Calculated properties

DFT-r2SCAN gives GaSb (F-43m) with Hg on 3.12% of the Ga sites (5.5×10²⁰ cm⁻³) (periodic array of neutral dopants, at the undoped r2SCAN+rVV10 lattice, site symmetry -43m) (remark: not checked against measurements) a mean nearest-neighbour distance of mercury of 2.732 angstrom, a deviation of the mercury position from the ideal site of 0.00 angstrom and a ⟨d_NN⟩ of the replaced atom in the pure host of 2.643 angstrom.